DFT results

compound & space group & case & functional & result \\
\hline
wurtzite GaN & P6$_3$mc & Mn-F pair ($\mathrm{Mn_{Ga}}$–$\mathrm{F_{N}}$), charge +2, Cs symmetry, atom: the defect's F, with 3 Ga and 1 Mn as neighbours & RPBE at r2SCAN's lattice & single-atom (Einstein) wavenumber (stiffest axis, with all other atoms held) 253 cm-1 \\
3C-SiC & - & H-vacancy pair ($\mathrm{H_{i}}$–$\mathrm{V_{Si}}$), 3C polytype, charge -1, C3v symmetry, atom: the defect's H, with 1 C as neighbours & r²SCAN & single-atom (Einstein) wavenumber (stiffest axis, with all other atoms held) 2899 cm-1; single-atom (Einstein) wavenumber (middle axis, with all other atoms held) 963 cm-1; single-atom (Einstein) wavenumber (softest axis, with all other atoms held) 957 cm-1 \\